First-principles data

| Crystal | Symmetry | Method | Result | measured |
|---|---|---|---|---|
| post-perovskite CaSnO₃ | - | DFT-r2SCAN | slope of Eg(T) at room temperature from lattice expansion alone -0.22 meV/K; band gap shift due to zero-point lattice expansion -63 meV; implicit (lattice dilation) shift of Eg at room temperature from its static-lattice value -101 meV | - |
| CaMg5S6 | C2/m | DFT-r2SCAN | electron-phonon contribution to the band gap temperature coefficient at room temperature (fixed lattice) -0.46 meV/K; electron-phonon zero-point renormalization of the band gap (fixed lattice) -200 meV; fixed-lattice el-ph ΔEg(300 K) including ZPR -270 meV | - |
| Ba₃TeSe₂ | Immm | DFT-r2SCAN | electron-phonon contribution to the band gap temperature coefficient at room temperature (fixed lattice) -0.44 meV/K; electron-phonon zero-point renormalization of the band gap (fixed lattice) -98 meV; fixed-lattice el-ph ΔEg(300 K) including ZPR -193 meV | - |
| zinc-blende BP | - | DFT-r2SCAN | bandgap temperature coefficient dE_g/dT at room temperature -0.12 meV/K; zero-point renormalization of the band gap -97 meV; band-gap renormalisation ΔEg at room temperature -114 meV; ΔEg (0 K → 300 K) -17 meV; orientationally averaged clamped-ion permittivity 8.70 | electronic permittivity = 8.2 (zinc-blende) |
| Ba2TiO4 | P21/c | DFT-r2SCAN | electron-phonon contribution to the band gap temperature coefficient at room temperature (fixed lattice) -1.23 meV/K; electron-phonon zero-point renormalization of the band gap (fixed lattice) -504 meV; fixed-lattice el-ph ΔEg(300 K) including ZPR -732 meV | - |
| rock-salt ZnO | - | DFT-r2SCAN | electron-phonon contribution to the band gap temperature coefficient at room temperature (fixed lattice) -0.39 meV/K; electron-phonon zero-point renormalization of the band gap (fixed lattice) -292 meV; fixed-lattice el-ph ΔEg(300 K) including ZPR -343 meV | - |
| Zr3GeO8 | I-42m | DFT-r2SCAN | slope of Eg(T) at room temperature from lattice expansion alone -0.02 meV/K; band gap shift due to zero-point lattice expansion -13 meV; implicit (lattice dilation) shift of Eg at room temperature from its static-lattice value -16 meV | - |
| diamond cubic Si | - | DFT-r2SCAN | bandgap temperature coefficient dE_g/dT at room temperature -0.21 meV/K; zero-point renormalization of the band gap -53 meV; band-gap renormalisation ΔEg at room temperature -90 meV; ΔEg (0 K → 300 K) -37 meV; mean phonon energy 42 meV | - |
| silver magnesium tin sulfide (Ag₂MgSnS₄) | I4̄ | DFT-r2SCAN | slope of Eg(T) at room temperature from lattice expansion alone -0.04 meV/K; band gap shift due to zero-point lattice expansion -11 meV; implicit (lattice dilation) shift of Eg at room temperature from its static-lattice value -16 meV | - |
| Mg2InNbO6 | R3 | DFT-r2SCAN | electron-phonon contribution to the band gap temperature coefficient at room temperature (fixed lattice) -0.63 meV/K; electron-phonon zero-point renormalization of the band gap (fixed lattice) -550 meV; fixed-lattice el-ph ΔEg(300 K) including ZPR -640 meV | - |
| ZnGeO₃ ilmenite | - | DFT-r2SCAN | slope of Eg(T) at room temperature from lattice expansion alone -0.20 meV/K; band gap shift due to zero-point lattice expansion -66 meV; implicit (lattice dilation) shift of Eg at room temperature from its static-lattice value -101 meV | - |
| cadmium zinc selenide (CdZn₃Se₄) | Amm2 | DFT-r2SCAN | bandgap temperature coefficient dE_g/dT at room temperature -0.35 meV/K; zero-point renormalization of the band gap -69 meV; band-gap renormalisation ΔEg at room temperature -143 meV; ΔEg (0 K → 300 K) -74 meV; orientationally averaged clamped-ion permittivity 6.50 | - |
| cubic ZnO₂ | - | DFT-r2SCAN | slope of Eg(T) at room temperature from lattice expansion alone -0.06 meV/K; band gap shift due to zero-point lattice expansion -15 meV; implicit (lattice dilation) shift of Eg at room temperature from its static-lattice value -25 meV | - |
| In₄As₃P | P4̄3m | DFT-r2SCAN | electron-phonon contribution to the band gap temperature coefficient at room temperature (fixed lattice) -0.18 meV/K; electron-phonon zero-point renormalization of the band gap (fixed lattice) -26 meV; fixed-lattice el-ph ΔEg(300 K) including ZPR -65 meV | - |
| Ga₄SbAs₃ | P4̄3m | DFT-r2SCAN | slope of Eg(T) at room temperature from lattice expansion alone -0.09 meV/K; band gap shift due to zero-point lattice expansion -17 meV; implicit (lattice dilation) shift of Eg at room temperature from its static-lattice value -30 meV | - |
| Y₃CuGeSe₇ | P6₃ | DFT-r2SCAN | electron-phonon contribution to the band gap temperature coefficient at room temperature (fixed lattice) -0.62 meV/K; electron-phonon zero-point renormalization of the band gap (fixed lattice) -102 meV; fixed-lattice el-ph ΔEg(300 K) including ZPR -233 meV | - |
| Mg₂GeO₄ | Fd3̄m | DFT-r2SCAN | slope of Eg(T) at room temperature from lattice expansion alone -0.17 meV/K; band gap shift due to zero-point lattice expansion -79 meV; implicit (lattice dilation) shift of Eg at room temperature from its static-lattice value -104 meV | - |
| iron aluminum silicide (Fe₃Al₂Si₃) | P1̄ | DFT-r2SCAN | slope of Eg(T) at room temperature from lattice expansion alone -0.03 meV/K; band gap shift due to zero-point lattice expansion -6 meV; implicit (lattice dilation) shift of Eg at room temperature from its static-lattice value -12 meV | - |
| Sr3Al2As4 | C2/c | DFT-r2SCAN | bandgap temperature coefficient dE_g/dT at room temperature -0.21 meV/K; zero-point renormalization of the band gap -68 meV; band-gap renormalisation ΔEg at room temperature -104 meV; ΔEg (0 K → 300 K) -36 meV; orientationally averaged clamped-ion permittivity 8.00 | - |
| W₂SeS₃ | Pm | DFT-r2SCAN | electron-phonon contribution to the band gap temperature coefficient at room temperature (fixed lattice) -0.18 meV/K; electron-phonon zero-point renormalization of the band gap (fixed lattice) -30 meV; fixed-lattice el-ph ΔEg(300 K) including ZPR -65 meV | - |
| gallium aluminum phosphide (Ga₃AlP₄) | P4̄3m | DFT-r2SCAN | slope of Eg(T) at room temperature from lattice expansion alone 0.02 meV/K; band gap shift due to zero-point lattice expansion 7 meV; implicit (lattice dilation) shift of Eg at room temperature from its static-lattice value 9 meV | - |
| cadmium zinc telluride (Cd₃ZnTe₄) | I4̄2m | DFT-r2SCAN | slope of Eg(T) at room temperature from lattice expansion alone -0.08 meV/K; band gap shift due to zero-point lattice expansion -12 meV; implicit (lattice dilation) shift of Eg at room temperature from its static-lattice value -28 meV | - |
| hafnium titanium oxide (Hf₂TiO₆) | P4₂/mnm | DFT-r2SCAN | bandgap temperature coefficient dE_g/dT at room temperature -0.37 meV/K; zero-point renormalization of the band gap -610 meV; band-gap renormalisation ΔEg at room temperature -655 meV; ΔEg (0 K → 300 K) -45 meV; orientationally averaged clamped-ion permittivity 5.10 | - |
| MgZnTeSe | R3m | DFT-r2SCAN | slope of Eg(T) at room temperature from lattice expansion alone -0.06 meV/K; band gap shift due to zero-point lattice expansion -19 meV; implicit (lattice dilation) shift of Eg at room temperature from its static-lattice value -26 meV | - |